Relaxed structures from a DFT study of As on Ga's site at the Ga core of the perfect 60° dislocation in GaP (F-43m)

They can include metastable forms and reference structures, such as a clean host or a free molecule. Learned potentials proposed many of the starting structures, and made any amorphous part.

The defect in the dipole's cell (AsGa287P288), relaxed in r2SCAN:
576
Lattice="18.2202 -18.9769 -0.8794 21.7806 18.9769 0.4988 0 0 15.4207" pbc="T T T"
P 23.898 -0.41 -0.192
P 22.13 -3.56 0.004
Ga 17.618 -2.77 -0.014
Ga 24.349 -2.756 0.01
P 20.071 -6.719 0.144
Ga 22.289 -5.929 0.125
P 15.469 -3.61 0.068
P 19.857 -16.206 0.184
Ga 15.508 -15.417 0.237
Ga 22.145 -15.409 0.187
P 22.3 -13.036 0.215
Ga 24.573 -12.276 0.234
Ga 17.867 -12.248 0.242
P 17.907 -9.887 0.244
P 24.623 -9.878 0.212
Ga 20.124 -9.086 0.202
P 26.883 -6.645 0.188
Ga 15.633 -5.957 0.202
Ga 29.138 -5.764 0.247
P 29.182 -3.299 0.161
P 15.651 -13.059 0.299
Ga 26.877 -9.072 0.252
P 10.662 -0.659 0.265
Ga 13.519 -9.128 0.359
P 13.467 -6.799 0.36
Ga 11.186 -2.928 0.384
Ga 31.64 -2.679 0.43
P 11.321 -9.911 0.485
Ga 9.107 -6.131 0.588
P 32.338 -0.373 0.563
P 38.913 -0.421 0.613
Ga 34.63 0.412 0.613
P 6.883 -6.781 0.694
P 9.096 -3.843 0.706
Ga 4.982 -2.746 0.841
P 35.065 2.754 0.794
Ga 33.106 6.751 0.928
P 5.52 -0.427 1.031
Ga 7.869 0.299 1.042
Ga 1.187 0.425 0.999
Ga 30.897 3.776 0.989
P 30.876 6.079 1.042
P 8.489 2.632 1.106
Ga 28.664 9.884 1.128
Ga 10.91 3.317 1.231
P 10.879 5.774 1.212
Ga 26.479 6.832 1.219
P 13.132 9.082 1.231
P 26.453 9.15 1.223
P 24.331 5.948 1.326
Ga 13.124 6.657 1.283
P 19.872 9.08 1.333
Ga 15.389 9.87 1.299
Ga 22.087 9.888 1.314
P 22.145 12.25 1.335
P 15.455 12.26 1.293
Ga 17.725 13.029 1.342
Ga 24.36 13.073 1.299
P 15.622 2.727 1.414
P 28.743 2.964 1.381
Ga 17.836 3.543 1.446
Ga 24.465 3.597 1.411
P 17.693 5.914 1.364
Ga 19.909 6.713 1.367
P 17.928 15.398 1.391
P 24.533 15.428 1.372
Ga 20.213 16.214 1.408
P 13.864 -0.512 1.497
P 22.313 2.754 1.471
Ga 16.013 0.369 1.595
P 20.521 -0.424 1.676
Ga 22.685 0.406 1.668
P 27.25 -0.31 1.761
P 18.758 -3.574 1.934
Ga 20.945 -2.771 1.9
P 25.596 -3.479 1.982
Ga 14.348 -2.811 1.976
Ga 27.876 -2.653 2.035
Ga 18.791 -15.403 2.121
Ga 21.196 -12.241 2.143
P 21.247 -9.868 2.132
Ga 23.489 -9.081 2.13
P 16.745 -6.744 2.129
P 23.458 -6.694 2.068
Ga 18.935 -5.933 2.063
Ga 25.697 -5.877 2.093
P 16.546 -16.231 2.151
P 18.955 -13.038 2.162
Ga 14.594 -12.246 2.241
P 27.997 -9.915 2.198
Ga 16.807 -9.096 2.176
P 30.269 -6.618 2.207
P 14.611 -9.906 2.271
Ga 12.373 -6.03 2.304
Ga 32.562 -5.901 2.336
P 12.257 -3.712 2.29
Ga 10.227 -9.154 2.433
P 32.731 -3.518 2.371
Ga 35.078 -2.761 2.443
As 29.086 0.906 2.449
P 10.203 -6.851 2.489
P 35.617 -0.429 2.54
Ga 37.891 0.401 2.549
Ga 31.555 0.642 2.483
Ga 5.843 -5.965 2.646
P 5.932 -3.627 2.744
Ga 8.145 -2.97 2.674
Ga 34.102 3.628 2.749
P 34.169 5.959 2.832
P 2.21 -0.395 2.926
P 31.889 2.938 2.881
P 8.764 -0.703 2.995
Ga 4.503 0.413 2.959
P 5.012 2.753 2.993
Ga 7.364 3.475 3.028
P 7.465 5.874 3.049
Ga 29.786 6.851 2.987
P 29.772 9.157 3.034
Ga 9.75 6.627 3.119
Ga 12.009 9.922 3.139
P 12.172 2.611 3.197
Ga 27.595 3.881 3.21
P 14.303 5.886 3.234
P 27.567 6.166 3.151
P 16.519 9.077 3.238
P 23.182 9.096 3.235
Ga 25.373 9.922 3.173
P 25.411 12.261 3.211
Ga 12.62 0.24 3.315
P 25.567 2.796 3.339
Ga 14.408 3.494 3.302
P 21.036 5.923 3.3
Ga 16.541 6.694 3.278
Ga 23.225 6.742 3.257
Ga 18.759 9.867 3.261
P 18.825 12.238 3.27
Ga 21.065 13.044 3.272
P 21.263 15.407 3.33
Ga 23.51 16.244 3.315
P 19 2.749 3.399
Ga 21.185 3.562 3.384
P 17.195 -0.426 3.569
P 23.806 -0.417 3.633
Ga 19.369 0.395 3.571
Ga 25.937 0.444 3.597
Ga 17.62 -2.767 3.841
P 15.471 -3.606 3.923
P 22.119 -3.566 3.857
Ga 24.332 -2.751 3.866
P 19.855 -16.208 4.042
Ga 22.144 -15.41 4.043
P 20.067 -6.722 3.998
P 26.884 -6.641 4.044
Ga 22.284 -5.932 3.98
P 29.185 -3.288 4.029
Ga 15.505 -15.419 4.092
P 22.3 -13.036 4.071
Ga 24.573 -12.276 4.089
Ga 17.865 -12.249 4.096
P 17.905 -9.888 4.098
P 24.623 -9.876 4.068
Ga 20.121 -9.088 4.056
Ga 26.877 -9.069 4.106
Ga 15.637 -5.952 4.057
Ga 29.138 -5.756 4.106
P 10.662 -0.658 4.12
P 15.649 -13.061 4.154
Ga 13.528 -9.116 4.213
P 13.472 -6.789 4.215
Ga 11.187 -2.927 4.24
P 11.331 -9.888 4.337
Ga 31.651 -2.647 4.286
Ga 9.108 -6.129 4.444
P 32.308 -0.339 4.446
P 38.898 -0.42 4.481
Ga 34.6 0.409 4.471
P 6.884 -6.777 4.551
P 9.097 -3.841 4.562
Ga 4.984 -2.747 4.697
P 35.066 2.747 4.652
Ga 30.878 3.842 4.847
Ga 33.121 6.779 4.778
P 5.523 -0.428 4.888
Ga 7.872 0.299 4.899
Ga 1.178 0.423 4.861
P 30.895 6.133 4.881
P 8.49 2.632 4.961
Ga 28.665 9.888 4.988
P 28.68 3.199 5.108
Ga 10.912 3.317 5.087
P 10.881 5.775 5.067
Ga 13.126 6.657 5.139
Ga 26.472 6.852 5.111
P 13.133 9.083 5.087
P 26.449 9.167 5.099
Ga 29.032 0.936 5.233
Ga 24.454 3.602 5.249
P 17.694 5.913 5.22
P 24.327 5.955 5.185
Ga 19.91 6.713 5.222
P 19.874 9.079 5.19
Ga 15.389 9.873 5.157
Ga 22.089 9.887 5.171
P 22.147 12.248 5.191
P 15.453 12.265 5.155
Ga 17.724 13.032 5.2
Ga 24.361 13.072 5.156
P 24.535 15.427 5.228
P 15.622 2.727 5.27
P 22.306 2.756 5.33
Ga 17.836 3.542 5.303
P 17.92 15.401 5.254
Ga 20.207 16.214 5.267
P 13.865 -0.512 5.352
P 20.521 -0.422 5.542
P 27.135 -0.313 5.541
Ga 16.013 0.369 5.451
Ga 22.686 0.409 5.537
P 18.759 -3.573 5.79
P 25.575 -3.501 5.83
Ga 14.348 -2.81 5.832
Ga 20.945 -2.769 5.756
P 23.45 -6.704 5.922
Ga 18.935 -5.933 5.919
Ga 25.685 -5.886 5.947
Ga 27.824 -2.616 5.865
P 16.538 -16.233 6.008
Ga 18.785 -15.405 5.976
P 18.951 -13.041 6.017
Ga 21.192 -12.244 5.999
P 21.243 -9.872 5.987
Ga 16.807 -9.096 6.031
Ga 23.484 -9.086 5.985
P 16.745 -6.743 5.984
Ga 14.591 -12.246 6.095
P 14.612 -9.905 6.125
P 27.997 -9.915 6.052
P 30.267 -6.616 6.062
P 12.258 -3.711 6.146
Ga 12.374 -6.029 6.159
Ga 32.557 -5.885 6.194
P 32.712 -3.498 6.239
Ga 10.228 -9.154 6.289
P 10.203 -6.85 6.345
Ga 35.059 -2.756 6.304
Ga 31.222 0.68 6.306
P 35.567 -0.42 6.413
Ga 37.858 0.401 6.415
Ga 5.845 -5.964 6.504
Ga 8.146 -2.969 6.53
P 5.934 -3.627 6.6
Ga 34.071 3.629 6.59
P 31.872 2.927 6.701
P 34.166 5.961 6.679
P 2.211 -0.398 6.782
Ga 4.503 0.412 6.814
P 5.012 2.752 6.848
Ga 29.793 6.846 6.843
P 8.766 -0.703 6.851
Ga 7.364 3.475 6.883
P 7.465 5.874 6.903
P 29.773 9.154 6.893
P 27.582 6.135 7.028
Ga 9.75 6.627 6.974
Ga 12.008 9.925 6.993
Ga 25.369 9.933 7.042
P 12.173 2.611 7.053
Ga 27.611 3.834 7.052
P 14.304 5.886 7.09
Ga 16.542 6.694 7.134
Ga 23.223 6.742 7.116
P 16.52 9.077 7.094
P 23.182 9.096 7.095
Ga 18.76 9.866 7.117
P 18.826 12.237 7.126
P 25.41 12.269 7.074
Ga 21.067 13.042 7.128
Ga 12.622 0.24 7.171
P 25.555 2.825 7.192
Ga 14.409 3.494 7.158
Ga 21.183 3.564 7.242
P 21.034 5.924 7.158
P 21.264 15.405 7.185
Ga 23.512 16.24 7.172
P 18.998 2.748 7.257
P 17.192 -0.428 7.427
Ga 19.364 0.394 7.431
Ga 25.997 0.504 7.428
P 23.861 -0.399 7.494
P 22.124 -3.56 7.712
Ga 17.619 -2.769 7.697
Ga 24.338 -2.745 7.715
Ga 22.286 -5.929 7.834
P 15.47 -3.608 7.778
P 19.852 -16.208 7.896
Ga 15.49 -15.421 7.943
Ga 22.142 -15.411 7.897
P 22.298 -13.038 7.926
Ga 24.571 -12.277 7.944
P 24.621 -9.88 7.922
Ga 20.121 -9.087 7.912
P 20.068 -6.721 7.854
P 26.878 -6.647 7.896
Ga 15.636 -5.955 7.912
P 29.156 -3.289 7.866
P 15.645 -13.061 8.008
Ga 17.862 -12.25 7.951
P 17.905 -9.888 7.954
Ga 26.875 -9.072 7.961
Ga 29.128 -5.752 7.954
P 10.664 -0.658 7.977
Ga 13.525 -9.122 8.068
P 13.47 -6.794 8.07
Ga 11.188 -2.927 8.096
Ga 31.6 -2.615 8.145
P 11.328 -9.899 8.192
Ga 9.108 -6.129 8.3
P 38.896 -0.421 8.328
P 32.141 -0.274 8.273
Ga 34.492 0.43 8.32
P 6.885 -6.78 8.409
P 9.098 -3.842 8.418
P 35.043 2.755 8.498
Ga 4.985 -2.748 8.553
Ga 33.116 6.765 8.63
P 5.524 -0.429 8.743
Ga 1.176 0.424 8.711
Ga 30.902 3.8 8.667
P 30.893 6.098 8.735
Ga 7.873 0.298 8.754
P 8.49 2.631 8.816
Ga 28.667 9.885 8.845
P 28.739 3.03 8.903
Ga 10.911 3.317 8.942
P 10.88 5.775 8.922
P 13.133 9.084 8.941
P 24.33 5.958 9.045
Ga 13.125 6.657 8.993
Ga 26.48 6.846 8.965
P 19.874 9.078 9.047
P 26.453 9.161 8.959
Ga 15.388 9.875 9.01
Ga 22.09 9.886 9.029
P 22.147 12.247 9.048
P 15.452 12.268 9.006
Ga 24.363 13.069 9.02
P 15.623 2.726 9.127
Ga 24.452 3.607 9.111
P 17.695 5.912 9.077
Ga 19.911 6.712 9.081
Ga 17.724 13.034 9.053
P 17.919 15.402 9.105
P 24.536 15.425 9.087
Ga 20.205 16.213 9.12
P 13.866 -0.513 9.21
P 22.307 2.755 9.187
Ga 17.838 3.541 9.161
Ga 16.015 0.368 9.31
P 20.529 -0.422 9.395
P 27.154 -0.338 9.407
Ga 22.696 0.408 9.38
P 18.759 -3.572 9.646
Ga 20.946 -2.769 9.611
P 25.574 -3.51 9.685
Ga 14.349 -2.812 9.688
Ga 27.828 -2.653 9.73
Ga 29.05 0.88 9.691
Ga 18.78 -15.405 9.829
P 21.242 -9.873 9.842
Ga 23.482 -9.089 9.839
P 16.746 -6.742 9.84
P 23.448 -6.706 9.777
Ga 18.936 -5.932 9.774
Ga 25.684 -5.895 9.801
P 16.53 -16.232 9.859
P 18.948 -13.041 9.871
Ga 21.191 -12.245 9.853
P 27.997 -9.916 9.906
Ga 16.808 -9.094 9.886
P 30.265 -6.613 9.911
Ga 14.594 -12.242 9.951
P 14.612 -9.903 9.981
Ga 12.373 -6.033 10.014
Ga 32.554 -5.88 10.041
P 12.258 -3.714 10.002
Ga 10.227 -9.161 10.143
P 32.71 -3.489 10.073
P 10.203 -6.856 10.2
Ga 35.058 -2.749 10.15
P 35.548 -0.41 10.232
Ga 37.847 0.404 10.251
Ga 31.357 0.684 10.327
Ga 5.845 -5.968 10.361
Ga 8.145 -2.972 10.386
P 5.933 -3.631 10.457
Ga 34.093 3.639 10.452
P 34.171 5.968 10.538
P 2.212 -0.395 10.632
P 31.893 2.955 10.569
P 8.764 -0.705 10.707
Ga 4.504 0.414 10.666
P 5.012 2.753 10.702
Ga 7.364 3.475 10.738
Ga 29.804 6.831 10.691
P 29.774 9.14 10.746
Ga 27.649 3.777 10.849
P 7.465 5.874 10.758
Ga 9.75 6.627 10.829
Ga 12.007 9.926 10.846
P 12.171 2.61 10.908
P 14.301 5.885 10.944
P 27.604 6.084 10.862
P 16.518 9.076 10.946
Ga 25.377 9.914 10.907
P 25.413 12.255 10.935
Ga 12.619 0.238 11.026
P 25.573 2.806 11.038
Ga 14.407 3.493 11.013
P 21.038 5.922 11.016
Ga 16.54 6.694 10.988
Ga 23.228 6.741 10.975
P 23.184 9.094 10.954
Ga 18.757 9.867 10.97
P 18.825 12.237 10.979
Ga 21.065 13.043 10.982
P 21.264 15.406 11.037
Ga 23.51 16.245 11.024
P 19.004 2.748 11.115
Ga 21.19 3.56 11.101
P 17.201 -0.426 11.284
Ga 19.377 0.394 11.288
Ga 25.98 0.478 11.293
P 23.852 -0.416 11.35
P 15.472 -3.607 11.634
P 22.123 -3.565 11.568
Ga 17.621 -2.768 11.553
Ga 24.339 -2.759 11.572
P 19.851 -16.206 11.748
P 20.067 -6.722 11.71
Ga 22.285 -5.933 11.69
P 29.17 -3.295 11.728
Ga 15.499 -15.418 11.803
Ga 22.142 -15.41 11.751
P 22.298 -13.037 11.78
Ga 24.572 -12.277 11.799
Ga 17.863 -12.249 11.807
P 17.904 -9.888 11.809
P 24.622 -9.88 11.777
Ga 20.121 -9.088 11.767
Ga 26.876 -9.074 11.816
P 26.881 -6.649 11.751
Ga 15.636 -5.955 11.768
Ga 29.134 -5.759 11.81
P 10.662 -0.662 11.831
P 15.647 -13.06 11.865
Ga 13.524 -9.123 11.924
P 13.47 -6.795 11.926
P 11.327 -9.901 12.049
Ga 11.186 -2.931 11.951
Ga 31.632 -2.642 12.002
Ga 9.107 -6.136 12.155
P 38.896 -0.418 12.167
P 32.279 -0.324 12.194
Ga 34.579 0.42 12.191
P 6.884 -6.791 12.263
P 9.096 -3.847 12.273
Ga 4.984 -2.746 12.407
P 35.056 2.757 12.363
Ga 30.903 3.8 12.537
Ga 33.117 6.764 12.489
P 5.523 -0.428 12.597
Ga 7.871 0.299 12.609
Ga 1.176 0.426 12.559
P 30.893 6.097 12.597
P 8.489 2.632 12.671
Ga 28.668 9.872 12.699
P 28.748 2.995 12.753
Ga 10.91 3.318 12.797
P 10.879 5.775 12.777
Ga 13.124 6.658 12.848
Ga 26.511 6.777 12.825
P 13.132 9.084 12.794
P 26.467 9.111 12.816
P 17.692 5.912 12.93
P 24.34 5.947 12.901
Ga 19.907 6.713 12.933
P 19.871 9.079 12.9
Ga 15.387 9.874 12.862
Ga 22.085 9.887 12.883
P 22.145 12.249 12.902
P 15.452 12.266 12.853
Ga 17.723 13.034 12.904
Ga 24.358 13.077 12.868
P 24.534 15.43 12.938
P 15.621 2.726 12.981
P 22.326 2.751 13.044
Ga 17.835 3.541 13.014
Ga 24.476 3.599 12.962
P 17.921 15.403 12.95
Ga 20.207 16.215 12.971
P 13.863 -0.515 13.062
Ga 16.011 0.367 13.161
P 20.545 -0.42 13.258
P 27.171 -0.351 13.262
Ga 22.719 0.405 13.251
P 18.762 -3.571 13.502
P 25.577 -3.516 13.542
Ga 14.347 -2.813 13.542
Ga 20.951 -2.769 13.469
Ga 29.102 0.826 13.482
P 23.449 -6.707 13.633
Ga 18.937 -5.932 13.63
Ga 27.834 -2.666 13.587
P 16.543 -16.23 13.716
Ga 18.789 -15.403 13.685
P 18.952 -13.04 13.727
Ga 21.194 -12.244 13.709
P 21.243 -9.872 13.697
Ga 16.808 -9.095 13.742
Ga 23.484 -9.089 13.695
P 16.746 -6.742 13.695
Ga 25.686 -5.899 13.656
Ga 14.594 -12.243 13.808
P 14.612 -9.904 13.837
P 27.997 -9.915 13.763
P 30.268 -6.619 13.768
Ga 12.371 -6.036 13.87
Ga 32.561 -5.9 13.897
P 12.256 -3.716 13.857
P 32.729 -3.516 13.93
Ga 10.225 -9.166 14
Ga 35.077 -2.761 14.007
P 10.2 -6.861 14.056
P 35.614 -0.428 14.095
Ga 37.889 0.402 14.111
Ga 5.843 -5.966 14.211
Ga 8.145 -2.971 14.239
Ga 31.39 0.668 14.16
P 5.932 -3.628 14.309
Ga 34.09 3.638 14.314
P 31.887 2.944 14.437
P 34.168 5.965 14.398
P 2.209 -0.393 14.484
Ga 4.502 0.414 14.52
P 8.764 -0.704 14.561
P 5.011 2.754 14.556
Ga 7.364 3.476 14.593
P 7.465 5.874 14.614
Ga 29.803 6.823 14.553
P 29.771 9.132 14.605
P 27.628 6.011 14.749
Ga 9.75 6.627 14.684
Ga 12.008 9.922 14.703
Ga 25.371 9.925 14.735
P 12.171 2.61 14.763
Ga 27.687 3.675 14.752
P 14.301 5.886 14.799
Ga 16.54 6.695 14.842
Ga 23.223 6.738 14.824
P 16.518 9.077 14.8
P 23.182 9.093 14.802
Ga 18.757 9.868 14.825
P 18.824 12.239 14.832
P 25.41 12.263 14.776
Ga 21.064 13.045 14.835
Ga 12.62 0.239 14.88
P 25.578 2.796 14.909
Ga 14.406 3.494 14.867
Ga 21.188 3.561 14.949
P 21.034 5.922 14.865
P 21.263 15.408 14.89
Ga 23.51 16.246 14.879
P 19.002 2.748 14.965
P 17.192 -0.429 15.133
Ga 19.364 0.393 15.135
Ga 26.04 0.486 15.163
